Task: estimate the DFT (r2SCAN) result for a-Cu0.64La0.23Ti0.13 (remark: a learned potential made the glass).
Answer: gravimetric density 7.174 g cm⁻³, bond length (mean) 2.898 Å and formation energy E_f -0.0462 eV atom⁻¹

Task: estimate the DFT (r2SCAN) result for melt-quenched amorphous B-N-H (46 at.% N and 8 at.% H, balance B, 2.975 g/cm3) (remark: a learned potential made the glass).
Answer: static relative permittivity εr 8.12

Q: What does r2SCAN+rVV10 give for amorphous As40Sb25Te35 (remark: a learned potential made the glass)?
A: The gravimetric density is 5.574 g cm⁻³, the modulus of elasticity is 23.5 GPa, the ⟨CN⟩ is 2.76, the bond length (mean) is 2.710 Å and the formation energy E_f is 0.0771 eV atom⁻¹.

Task: estimate the r2SCAN+rVV10 result for melt-quenched amorphous SiLaOxNy (Si:La = 60:40, O:N = 75:25) (remark: a learned potential made the glass).
Answer: gravimetric density 4.412 g cm⁻³, modulus of elasticity 93.0 GPa, cation coordination number (mean) 5.18, bond length (mean) 2.137 Å and formation energy E_f -2.82 eV atom⁻¹

Q: What does r2SCAN with HSE06's shift give for melt-quenched amorphous La0.61Ti0.39O1.695 (remark: a learned potential made the glass)?
A: The calculated Tauc bandgap Eg is 4.57 eV and the n(633 nm) is 2.142.

Task: estimate the r2SCAN+rVV10 result for melt-quenched amorphous Ge0.2Sb0.07Te0.23S0.5 (remark: a learned potential made the glass).
Answer: gravimetric density 3.761 g cm⁻³, modulus of elasticity 15.8 GPa, ⟨CN⟩ 2.49, bond length (mean) 2.388 Å and formation energy E_f -0.174 eV atom⁻¹

Q: What does r2SCAN with HSE06's shift give for melt-quenched amorphous Ge0.2Sb0.05Te0.29Se0.46 (remark: a learned potential made the glass)?
A: The n(1550 nm) is 3.026.

Q: What does r2SCAN+rVV10 give for melt-quenched amorphous Al0.78Ta0.14Zr0.08O1.68 (remark: a learned potential made the glass)?
A: The gravimetric density is 4.432 g cm⁻³, the modulus of elasticity is 145 GPa, the cation coordination number (mean) is 4.95, the bond length (mean) is 1.870 Å and the formation energy E_f is -3.22 eV atom⁻¹.